First-principles data

Task: estimate the r²SCAN on HSE06 geometries result for the Lu_Hf–Ti_Hf center in m-HfO2 (charge +2, spin 3/2, about C1 symmetry, nucleus: O with 3 Hf at 2.03 to 2.19 Å, 4.03 Å from the atom with the most spin).
Answer: eQV_zz/h at the ¹⁷O nucleus -1.61 MHz and atomic spin population (Voronoi partitioning) 0.111 electrons